## a-ZrO$_2$, reaction Zr-O + H2 → Zr-H + H-O of one molecule with one Zr-O bond, at one 2.16 Å bond picked for a low product, with the attacked Zr bonded to 6 O, and the leaving O to 3 Zr at angles of 101° and 102° to the bond, with the molecule beside it, before it reacts
r2SCAN+rVV10 results
remark: a learned potential made the glass; other bonds change too
d(Zr–O) between the attacked and leaving atoms: 2.10 Å
d(Zr–H) between the attacked atom and the attacking atom from the molecule: 2.30 Å
d(H_attacking–H_transferred): 0.76 Å
d(O_leaving–H_transferred): 3.48 Å